DFT results

With PBEsol, we obtain for a Zr$_{\mathrm{In}}$ center in tetragonal silver indium sulfide (1 in 8) (remark: doubtful) a total spin moment per cell of 0.186 μB and a maximum site-projected spin moment of 0.067 μB.
Calculations on the (11-20) surface of barium manganese platinum oxide BaMnPtO$_6$ [P312, no. 149] (5.1 Å film) with r2SCAN+rVV10 yield a net magnetization of 0.11 μB/atom.
With PBEsol, we obtain for the (100) surface of Ir$_3$Zn$_7$ intermetallic [C2/m, no. 12] (6.7 Å film) a WF of 4.86 eV.
Calculations on a Ni$_{\mathrm{Co}}$ center in orthorhombic cobalt diselenide (1 in 8) with r2SCAN yield a unit-cell parameter a of 4.885 Å, a length of lattice vector b of 5.808 Å, a unit cell dimension c of 3.615 Å, a ⟨d⟩ from the doped site to its 6 NNs of 2.429 Å and a relative change in mean atomic volume of 0.562 %.
Calculations on the (11-20) surface of palladium germanide Pd$_3$Ge$_4$ [R-3m, no. 166] (3.9 Å film) with PBEsol yield a WF of 4.83 eV.
Calculations on a neutral Zn vacancy (next to 10 Zn) in YNiZn11 [P-1] (26-atom cell) with HISS yield a DOS near E$_F$ (about ±0.4 eV) of 0.326 states/eV per atom.
Calculations on a neutral Cs interstitial in CsB3H3 [Fm-3m] (28-atom cell, from the pure elements) with WC (remark: doubtful: it includes the strain energy of another functional's geometry) yield a ΔE$_f$ of 3.40 eV.
Calculations on the (010) surface of bismuth gallium oxide BiGaO$_3$ [Pmc2$_1$, no. 26] (5.9 Å film) with r2SCAN+rVV10 yield an EA of 3.42 eV.
With PBEsol, we obtain for Ti substituting for Ni in NiTa2O6 [P42/mnm] (1 in 4) a ΔE$_{sub}$ of -4.80 eV.
With LDA, we obtain for a Pb$_{\mathrm{Cu}}$ center (site 1 of 2) in ordered CuIn$_{0.5}$Al$_{0.5}$O$_2$ [Pmma, no. 51] (1 in 8) a ΔE$_{sub}$ of 0.85 eV.
With r2SCAN, we obtain for S substituting for Cl (next to 1 V) in K2VCl3F [Immm] (1 in 15) (remark: not the ground state) a ΔE$_{sub}$ of 1.58 eV.
With HSE06, we obtain for a Ca$_{\mathrm{La}}$ center (8-fold site) in SrMg$_4$La$_5$ intermetallic [P4/mmm, no. 123] (1 in 20) a DOS near E$_F$ (about ±0.4 eV) of 0.899 states/eV per atom.
With r2SCAN, we obtain for an Ag$_{\mathrm{Li}}$ center in lithium manganese(III) oxide (LiMnO$_2$) [Fddd, no. 70] (1 in 8) a ΔE$_{sub}$ of 4.76 eV.
Calculations on a Se$_{\mathrm{Br}}$ center in potassium strontium bromide KSrBr$_3$ [R-3, no. 148] (4.17% Se) with rVV10 yield a total spin moment per cell of 1.002 μB and a maximum site-projected spin moment of 0.486 μB.
With MS0, we obtain for a Rh$_{\mathrm{Pb}}$ center in plattnerite (lead dioxide) (1 in 8) a maximum site-projected spin moment of 0.689 μB.
Calculations on a sheet of Sr$_2$FeO$_3$Br [P4/nmm, no. 129] (1 layer) with LDA yield a net magnetization of 0.62 μB/atom.